With rigid-ion Morse (force field), we obtain for BaCaTi2O6 (P4/mmm) a volume of 12 Å³ per atom.

Calculations on Sn3SiO8 (R-3) (under biaxial strain of -3% in the (10-10) plane) with PET-OMat-S (machine-learned potential) yield an energy relative to the unstrained cell of 26.80 meV/atom and a mean in-plane stress, positive in tension of -14.40 GPa.

Calculations on ReMoSSe3 (P3m1) with PBE yield a density of states within about 0.2 eV of the Fermi level of 0.569 states/eV per atom and a spin polarisation near the Fermi level of 15.30 %.

Calculations on Y2InGaO6 (R3) (at 12 GPa) with PBEsol yield a mean electron effective mass of 0.36 electron masses.

With MACE-MPA-0 (machine-learned potential), we obtain for GeSiO4 (P21) (under 3 GPa) a volume of 14 Å³ per atom.

Calculations on TiHfMgO5 (Amm2) with PBEsol yield a lattice constant a of 10.16 Å, a lattice constant b of 3.854 Å, a lattice constant c of 9.980 Å, a density of 5.620 g/cm³, a mean distance to the nearest neighbour of 1.952 Å and a shortest distance from Hf to its first shell of neighbours of 1.968 Å.

With HSE06@PBE, we obtain for K3SI (R3) a computed band gap of 2.7 eV.

Calculations on SnSi3 (Fmm2) (lattice fixed to that of GeSi3) with PET-OMat-S (machine-learned potential) yield a bulk modulus of 105 GPa.